Task: estimate the r2SCAN meta-GGA result for LiGaS2 in P-4m2 (remark: doubtful).
Answer: hole mass (harmonic mean over directions) 0.714 m_e

Task: estimate the r2SCAN meta-GGA result for monoclinic CsScS2 (cesium scandium sulfide) in C2/c.
Answer: hole mass (harmonic mean over directions) 1.619 m_e